Calculated properties

1. K2U2HfS6 in C2/m: r²SCAN+rVV10 nearest neighbours (Hf–S) 2.58 Å, nearest neighbours (U–S) 2.79 Å, nearest neighbours (K–S) 3.14 Å
2. Cs2CoMnS4 (cesium cobalt manganese sulfide) in Fddd: r²SCAN+rVV10 energy of formation -1.1 eV per atom
3. Mg3Rh4Si (magnesium rhodium silicide) in I4/mmm: r2SCAN meta-GGA width of hyperbolic range 0.00 eV, mean interband ε2 from 800 to 2500 nm 19
4. Zr3IrAu2Zn3 intermetallic in P-62m: r2SCAN meta-GGA mean Bader charge (Zr) 1.60 e, mean Bader charge (Ir) -1.43 e, mean Bader charge (Au) -1.66 e, mean Bader charge (Zn) -0.02 e
5. Pb3Zr2TiO9 (lead zirconium titanium oxide) in Cm: r2SCAN meta-GGA field gradient Vzz (Zr) 3.27 ×10²¹ V/m², field gradient's asymmetry (Zr) 0.38, quadrupole coupling size (Zr) 13.9 MHz, highest NQR line (Zr) 4.07 MHz, field gradient Vzz (Ti) 2.62 ×10²¹ V/m², field gradient's asymmetry (Ti) 0.08
6. La4 P1 S3 in I4/mmm: r²SCAN+rVV10 wavelength (dip in reflectance) 590 nm, reflectance (dip in reflectance) 8 %
7. RbPbTmBr6 in P312: r²SCAN+rVV10 electron mass (in the ab plane) 1.8 m_e, electron mass (along c) 2.7 m_e
8. Ge1 K1 Li3 O4 in P-1: r²SCAN shifted to the HSE06 gap onset of direct absorption at 1 per μm 6.21 eV, theoretical onset above band gap 0.22 eV, onset of direct absorption at 10 per μm 6.65 eV, direct absorption at 589 nm 0.00 per μm, efficiency of an ideal solar cell 0.5 μm thick by direct absorption 0.0 %
9. Pt3Cu4Au intermetallic in I4/mmm: r2SCAN meta-GGA mean Bader basin volume (Pt) 17.2 Å³, mean Bader basin volume (Cu) 10.2 Å³, mean Bader basin volume (Au) 17.0 Å³
10. ZrCuGa in P63/mmc: r2SCAN meta-GGA unscreened plasma energy of free electrons 3.36 eV, least unscreened plasma energy over polarisations 2.96 eV, lowest plasmon 15.18 eV, sunlight absorbed by an opaque piece 46 %, daylight through a 10 nm film 22 %, width of hyperbolic range 0.00 eV
11. CaNi12 intermetallic in I4/mmm: r2SCAN meta-GGA log moment slope with log volume 0.81, hydrostatic bulk modulus 164 GPa
12. Ba4 I3 Te2 in P-3m1: r²SCAN+rVV10 theoretical band gap 0.0 eV